First-principles data

Formula	Space group	System	Functional	Remark	Result
beta-NaFeO2-type MgSiN2	-	Ge_N (site 2 of 2), 1 in 16	RS-DDH	-	calculated gap between filled and empty levels 2.019 eV; net spin moment of the cell 1 μB; largest spin moment on one atom 0.326 μB
Ti2RhPtCuAgAl2	I-4	-	DFT (r2SCAN)	-	energy of formation -0.6 eV per atom
SnAu2F8	-	2D sheet	HSE12s	-	ionization potential 10.7 eV
V3CoNi2	P4/mmm	(101) surface, 9.8 Å film	DFT (r2SCAN)	-	mean distance to the nearest neighbour 2.429 Å; distance between the film's outermost nuclei 8.760 Å; shortest distance between two atoms 2.310 Å
Bi2Te3-type In2Te3	-	Mg_In, 1 in 14	rVV10	-	substitution energy -0.6 eV
(001) CaNi2In2 surface	C2/m	9.7 Å film	r²SCAN+rVV10	-	work function 4.1 eV
TiMo3Se2Te6	P3m1	S_Te (site 1 of 6), 1 in 18	r²SCAN+rVV10	-	substitution energy -1.0 eV
BaSr2Te2S	C2/c	-	hybrid DFT (HSE06)	-	energy of formation -2.0 eV per atom
In3Al5N6P2	P3m1	neutral Al-on-In antisite (site 2 of 3), 64-atom cell	vdW-DF2	-	density of states within about 0.4 eV of the Fermi level 0.060 states/eV per atom
(111) PdZn3 surface	Pm-3m	6.6 Å film	r²SCAN+rVV10	doubtful: it includes the strain energy of another functional's geometry	surface energy 1.3 J/m²
(010) Ti5FeN6 surface	C2/m	13.4 Å film	DFT (r2SCAN)	not the ground state	net moment 0.3 μB per atom
(101) L10 VRh surface	-	4.3 Å film	rev-vdW-DF2	doubtful: the cells may differ in a second way, such as a distortion that only some of them made, so their differences needn't come from the stated change	density of states within about 0.2 eV of the Fermi level 1.774 states/eV per atom
Nb2Ru	I4/mmm	(001) surface, 4.8 Å film	PBEsol+DMFT	-	largest lasting moment of a d shell in the paramagnet 0.209 μB; largest instantaneous moment of a d shell 1.785 μB; mass enhancement of the quasiparticles 1.192
TmAl3	Pm-3m	(111) surface, 4.8 Å film	DFT (r2SCAN)	doubtful	work function 3.3 eV
Mn2Fe5Co	I4/mmm	-	optPBE-vdW	-	density of states within about 0.4 eV of the Fermi level 1.259 states/eV per atom; spin polarisation near the Fermi level 30.05 %; largest spin moment on one atom 2.291 μB
HfIrCu4	F-43m	H_i (q = 0), 24-atom cell	r²SCAN+SOC	-	density of states within about 0.4 eV of the Fermi level 0.528 states/eV per atom
Cs2KRhCl6	Fm-3m	Cs_K (q = 0), 40-atom cell, from the pure elements	PET-OMat-S (machine-learned potential)	-	defect formation energy 0.4 eV
Al5P2Sb3	R3m	-	hybrid DFT (HSE06)	-	calculated smallest direct gap 1.013 eV
Si3C	P-6m2	N_C, 1 in 8	DFT (r2SCAN)	-	lattice constant a 3.442 Å; lattice constant c 11.87 Å; mean distance from the doped site to its nearest neighbour 1.631 Å; change in volume per atom 0.175 %
Ti2Ru3Al	P4/mmm	-	hybrid DFT (HSE06)	-	density of states within about 0.2 eV of the Fermi level 0.250 states/eV per atom
(110) MgZrRhZn surface	F-43m	4.5 Å film	DFT (r2SCAN)	-	mean distance to the nearest neighbour 2.607 Å; distance between the film's outermost nuclei 2.595 Å; shortest distance between two atoms 2.538 Å
Na3LiB4C4	P-6m2	-	DFT (PBEsol)	-	volume 9 Å³ per atom
W2Ir9Pt	P4/mmm	neutral Ir-on-Pt antisite, 48-atom cell	DFT (PBEsol)	-	density of states within about 0.4 eV of the Fermi level 0.688 states/eV per atom
RuAuZn2	P4/mmm	V_Au (q = 0), 32-atom cell	hybrid DFT (HSE06)	-	density of states within about 0.4 eV of the Fermi level 0.305 states/eV per atom
In2Ga6N7Sb	Pm	O_N (site 5 of 7), 1 in 14	SG4	-	density of states within about 0.4 eV of the Fermi level 0.101 states/eV per atom
Mg8In6AlCd	I4/mmm	-	vdW-DF-cx	doubtful: it includes the strain energy of another functional's geometry	energy of mixing from Mg4In3Cd and Mg4In3Al in the P4/mmm structure 0.626 meV/atom
LaRh4Ge2	P42/mnm	neutral La vacancy, 28-atom cell, from the pure elements	hybrid DFT (HSE06)	doubtful: it includes the strain energy of another functional's geometry	defect formation energy 4.0 eV
Pt4SSe5Te2	P3m1	As_Se (site 1 of 5), 1 in 15	r²SCAN+rVV10	-	density of states within about 0.4 eV of the Fermi level 0.259 states/eV per atom
NbMo4PtAl2	Pm	-	DFT (PBEsol)	-	density of states within about 0.4 eV of the Fermi level 0.649 states/eV per atom
Cr3Ir	Pm-3n	Ta substituting for Cr, 1 in 24	hybrid DFT (HSE06)	-	density of states within about 0.4 eV of the Fermi level 0.824 states/eV per atom
(001) Ir2Co5 surface	C2/m	11.2 Å film	DFT (r2SCAN)	-	spin polarisation near the Fermi level -63.36 %; largest spin moment on one atom 2.224 μB
(110) Rh4Al surface	I4/m	16.9 Å film	DFT (PBEsol)	-	surface energy 2.9 J/m²